Computed values

At the PET-MAD-S 1.6 (machine-learned potential) level, GaAl4AsSb4 [R3m] (-3% biaxial strain in the (0001) plane) shows an energy relative to the unstrained cell of 18.85 meV/atom and a mean in-plane stress, positive in tension of -3.707 GPa.

At the MS-PBEl level, Rh₅Pt [P4/mmm, tetragonal] shows a calculated band gap of 0.0 eV.

According to rMS-RPBEl, AgTlTe [P4/nmm, tetragonal] has a mean electron mass of 0.16 electron masses.

At the DFT (r2SCAN) level, RbRhF6 [R-3m] shows a lowest optical phonon at the zone centre (negative if imaginary) of -231.0 cm⁻¹.